Computed values

PBE+U predicts that FeCr2O4 [Fd-3m] has a bulk modulus of 171 GPa. In the lab, it shows a bulk modulus of 203.7 GPa (298 K, adiabatic).
MS2 gives AlB2-type vanadium diboride a bulk modulus of 299 GPa. Measurements on it find a bulk modulus of 322 GPa.